r2SCAN on r2SCAN+rVV10 geometries run on bare Ge(100) in the p(2×2) buckled-dimer reconstruction, surface Ge atom (bonded to 3 Ge, and to As of the adsorbate; 0.7 Å below the adsorbate-free surface's top heavy atom) beside intact adsorbed AsH3, coverage 0.78 per nm² (remark: at best metastable, as a reacted form is lower) finished: ground-state partial charge on Ge from Bader analysis = 0.05 e, Bader charge on Ge in the core-hole state, including the charge of the hole = -0.17 e